Simulation summary

We ran rev-vdW-DF2//r²SCAN+rVV10 on the removal of one surface atom as CBr4(g) on 4H-SiC(0001)–H (one H per topmost Si) after Br substitution at 12.2 sites per nm² (0.98 nm² cell) (remark: not checked against measurements; a rebuilt layer, which a real surface needn't reach; an upper bound; on the hexagonally stacked one of this polytype's two terraces) and found that its removal energy at the easiest site found, with any ligands taken from the surface is 4.16 eV.
When P at the In site near the interface of pseudomorphic In0.5Ga0.5As on an InP(001) substrate (6.8 Å into the InP from interface 1, at a site bonded to 4 P) is calculated with HISS (remark: one site in one model; shallow levels aren't counted), the stable charge state q at EF = EV (In0.5Ga0.5As) is 2 e and the charge state with the lowest formation energy for EF at the CBM of In0.5Ga0.5As is 0.00 e.
We ran PBEsol on rescaled r²SCAN geometries on a free-standing 2.9 nm thick (10-11) film of Ti (P63/mmc) (26 atomic layers, both faces Ti-terminated and cut 0.37 Å above the next layer, 300 K, current along [1-210]) (remark: not checked against measurements; functionals differ widely on its moments) and found that its Sharvin conductance per width GSh/W at a Fermi-level offset of -0.2 eV is 20.2 G₀/nm, its Sharvin conductance per width GSh/W at a Fermi-level offset of -0.1 eV is 19.8 G₀/nm, its Sharvin conductance per width GSh/W at a Fermi-level offset of +0.1 eV is 23.2 G₀/nm and its Sharvin conductance per width GSh/W at a Fermi-level offset of +0.2 eV is 28.7 G₀/nm.
When an antiparallel bilayer of GaSe-type AlSe on GaSe in AbbA AccA stacking (sites lettered from the bottom, anions in capitals, strained to a common lattice) is calculated with rev-vdW-DF2 (remark: not checked against measurements; sensitive to the choice of valence shells), the relative stacking energy (reference: AbbA BaaB) is 63.87 meV per unit cell and the vertical distance between the nearest atomic planes of adjacent layers is 3.862 Å.
When the Si–N complex (Si_Ga–N_P) in GaP (in its lowest form at each charge) is calculated with HSE06 (remark: the pair may not be bound; not checked against measurements), the lowest principal value of the force dipole tensor at defect charge q = +1, Fermi level at the top of the valence band (positive when it dilates the crystal) is -15.5 eV, the elastic dipole P_mid (intermediate eigenvalue, positive for outward expansion of the crystal), charge +1, EF = VBM is -13.7 eV and the maximum eigenvalue of the elastic dipole tensor Pij for q = +1 and EF = E_VBM (positive = expansive) is -13.7 eV.
We ran PW6B95-D3(BJ)//ωB97X-D3(BJ) on the vapor-phase abstraction reaction of W(CH3)6 with oxygen atoms producing W(CH2)(CH3)5 and OH (remark: the same calculation in ωB97M-V missed its lab check on transition metals' reaction enthalpies; a species has a lower, rearranged form) and found that its ΔHr(T = 298 K) is -25.5 kJ mol⁻¹.
When near-interface N_O in an a-Al2O3/a-InGaZn4O7 stack (0.3 Å into the amorphous Al2O3 from interface 1) is calculated with TASK (remark: one site in one model; shallow levels aren't counted; includes a wider rearrangement of the stack; a charge that is stable in HSE06 wasn't tried in r2SCAN), the stable charge state at the VBM of amorphous InGaZn4O7 is 4 e and the stable charge state at the CBM of amorphous InGaZn4O7 is -1 e.
When Co on Bi's site in rhombohedral Bi2Te3 (R-3m) (in the growth that favours it most, with chemical potentials relative to the elements of 0 eV for Co and -0.21 eV for Bi) is calculated with r²SCAN+rVV10 with HSE06 band edges (remark: the defect may not keep this charge in a larger cell; not checked against measurements), the defect formation energy at the valence band maximum (q = +2) is 1.90 eV and the defect formation energy at the valence band maximum (q = +1) is 1.69 eV.
When the reaction Ru(EtCp)2* + H* → Ru(EtCp)* + EtCpH* on Ru(10-11) (EtCpH: 1-ethylcyclopentadiene) is calculated with RPBE//rev-vdW-DF2 (remark: the path may rise further; only an estimate, as no saddle converged), the activation barrier from reactants adsorbed at infinite separation is 1.90 eV.
We ran rev-vdW-DF2 on CH2CCHC* → CHCCHC* + H* on Si-terminated HfSi(210) (b < c < a) and found that its length of the breaking C-H bond in the transition state is 1.78 Å, its magnitude of the imaginary frequency at the transition state in the rigid-slab approximation is 943 cm⁻¹, its net charge on the adsorbate at the saddle point (Bader partitioning) is -2.80 e and its ZPE correction to the forward barrier is -0.17 eV.
We ran r2SCAN on the Te–Ga complex (Te_Sb–Ga_Sb) in GaSb (in its lowest form at each charge) (remark: not checked against measurements) and found that its relaxation volume of the defect with charge -1, electron chemical potential at the VBM is -5.6 Å^3, its defect relaxation volume in charge state -1 at EF = E_CBM is -28.2 Å^3, its lower bound over defect orientations of the formation energy change per unit tensile biaxial strain in the (001) plane, charge -1, Fermi level at VBM is 20 meV/%, its upper bound over defect orientations of the formation energy change per unit tensile biaxial strain in the (001) plane, charge -1, Fermi level at VBM is 25 meV/%, its strain sensitivity of the defect formation energy under [110] uniaxial tensile stress, signed minimum over orientations (q = -1, Fermi level at VBM) is 8 meV/% and its maximum strain derivative of the defect formation energy over orientations, uniaxial tension along [110], charge state -1, Fermi level at the VBM is 12 meV/%.
When a Rh-for-Ti substitution (Rh_Ti) in tetragonal TiSrO3 (net spin 2 μB at charge +1 and 1 μB at charge 0) is calculated with HSE06 (remark: the carrier changes its orbital on the way; depends on the cell's size; may include a distortion of the host itself; such barriers missed their lab check, and real ones can be far lower), the Marcus barrier for electron capture in charge state +1 is 0.69 eV and the Marcus barrier for hole capture in charge state 0 is 0.00 eV.
We ran harmonic transition-state theory on RPBE//rev-vdW-DF2 on SiHN(CH3)2* → N(CH3)2* + SiH* on the Mo/Si-terminated tetragonal MoSi2(110) surface and found that its log10 kf(200 °C) in s⁻¹ is 6.9, its log10 kf(300 °C) in s⁻¹ is 8.1, its log10 kf(400 °C) in s⁻¹ is 8.9 and its common logarithm of the rate constant of the back reaction in s⁻¹ per site, at 300 °C and unit coverages is 6.2.
We ran HSE06-D3(BJ)//r²SCAN+rVV10 on the reaction O-WCl4* + BEt3 → O-WEtCl3* + BEt2Cl (ligand swap with a co-reactant; following O-H* + WCl5 → O-WCl4* + HCl; the grafted W is bonded to one O and one OH of the surface) on hydroxylated (101) surface of α-cristobalite SiO2, 4.9 OH nm⁻², all single silanols (1.63 nm² cell) (remark: not checked against measurements; the reference surface relaxed to a lower form) and found that its E_ads before reaction (negative = bound) is -0.66 eV, its E_rxn (separated products vs. separated reactants) is -0.07 eV, its reaction energy ΔE, separated reactants → separated products, at the most favorable site found is -0.09 eV, its energy change from separated reactants to products still adsorbed on the surface is -0.33 eV and its energy required to desorb the gaseous product is 0.26 eV.
When Cu-site Nb in amorphous Cu50Ta50 (mean over sites) is calculated with r2SCAN (remark: a learned potential made the glass), the net Bader charge of Nb is 0.37 e, the volume of the Bader basin of Nb is 15.4 Å^3, the Nb magmom is 0 μ_B and the NN distance around Nb is 2.50 Å.
When B on Si's site next to Te on Si's site in diamond cubic Si (Fd-3m) (net spin 0 μB at charge +1 and 1 μB at charge 0) is calculated with HISS (remark: depends on the cell's size; this method missed its lab check), the transition level ε(1+/0) measured from the VBM is 1.34 eV and the transition level ε(1+/0) measured down from the CBM is 0.08 eV.
When the reaction Ti(N(CH3)2)2Cl2* → Ti(CH3NCH2)(N(CH3)2)Cl2* + H* on Si-terminated C54-TiSi2(111) precovered with 5.1 I per nm² (1.36 nm² cell) is calculated with optB88-vdW//rev-vdW-DF2 (remark: the same calculation in rev-vdW-DF2 missed its lab check on clean surfaces' barriers; it binds differently on the clean surface), the change in apparent activation energy relative to the clean surface, both measured from the gas phase is 0.84 eV.
We ran HSE06 on a silicon vacancy near the interface between SiO2 and Si0.75Ge0.25(110) strained to the Si lattice (8.7 Å into the Si0.75Ge0.25 from interface 1, at a site bonded to 4 Si) (remark: one site in one model) and found that its total spin moment in charge state +1 is 1 μ_B, its shortest Si-Si distance across the vacancy in charge state +1 is 2.93 Å and its largest Hirshfeld-projected spin on any one atom, an Si atom, charge state +1 is 0.42 μ_B.
We ran B3LYP-D4/C-PCM on the first transition state in the aqueous cleavage of the Si-Si bond of Si(SiH3)F2-SiH3 (a cluster model of silicon) by HF2⁻ (2 further explicit waters, etchant at 1 mol/L, associative path; at this point: Si-F forms) and found that its Si–Si distance to the leaving group is 2.338 Å, its magnitude of the imaginary wavenumber is 78 cm⁻¹, its incipient Si–F bond length is 2.251 Å and its bond angle between the attacking and departing groups is 79 degrees.
When the aqueous cleavage of the Si-Si bond of Si(OH)3-SiH2SiH3 (a cluster model of silicon) by water (3 further explicit waters, in pure water, associative path) is calculated with ωB97M-V/C-PCM//B3LYP-D4 (remark: this method missed its lab check; the change with temperature is unreliable), the log₁₀(k_TST/s⁻¹) per bond (pure H₂O, 80 °C) is -2.9 and the log₁₀(k_TST/s⁻¹) per bond (pure H₂O, 160 °C) is -1.7.
When Be-doped InAlP2 (P-4m2, 3.12% of In sites substituted, 3.4×10²⁰ cm⁻³) (ordered alloy, periodic array of neutral dopants, at the undoped r2SCAN lattice, no spin-orbit coupling) is calculated with TASK on r²SCAN geometries (remark: not checked against measurements), the Fermi level depth below the valence band maximum (undoped host, rigid-band approximation, same hole concentration) is 0.155 eV and the DOS(EF) of the pristine host under equivalent rigid-band hole doping is 4.1e+21 per eV per cm³.
When interstitial C near the interface of nitrided SiO2 on the polar faces of 4H-SiC (1.2 Å into the amorphous SiO2 from interface 1, the Si face, (0001), of 4H-SiC against nitrided SiO2, bonded to 1 C + 1 H at charge +2, bonded to 1 C + 1 H + 2 Si at charge -2) is calculated with TASK (remark: one site in one model; the defect moves or rebonds away from this site; the same calculation in HSE06 missed its lab check), the effective correlation energy U_eff at charge state 0 is 2.35 eV and the effective correlation energy U_eff at charge state -1 is -0.31 eV.
When a surface Hf atom (bonded to 6 O, and to O of the adsorbate; 1.9 Å below the adsorbate-free surface's top heavy atom) beside the adsorbed product of the step O-W(NtBu)2(NMe2)* + H2O → O-W(NtBu)2(OH)* + HNMe2 (earlier: W(NtBu)2(NMe2)2 binds at O-H and loses NMe2 as HNMe2) on hydroxylated monoclinic HfO2(-111), with 2.3 terminal OH and 2.3 bridging OH per nm² (coverage 0.76 per nm²) is calculated with r²SCAN on r²SCAN+rVV10 geometries (remark: the product may have lower forms), the ground-state q_Bader(Hf) is 2.65 e and the final-state Bader charge of Hf, including the core-hole charge is 2.81 e.
When interstitial N (2.0 Å into the amorphous SiO2 from the electrode's outer plane; nearest its centre are N at 0.0 Å, Si at 1.7 Å and Ta at 1.8 Å) in a stack of amorphous SiO2 between TaN(001) electrodes with 4.0 more O per nm² is calculated with PBEsol on r²SCAN geometries (remark: atoms' shifts narrowly missed their lab check; one small model of the interface; atoms move off their sites), the initial-state O 1s BE with the defect minus that without it, for one atom 3.3 Å from the defect center is 0.04 eV and the initial-state Si 2p BE with the defect minus that without it, for one atom 3.4 Å from the defect center is -0.29 eV.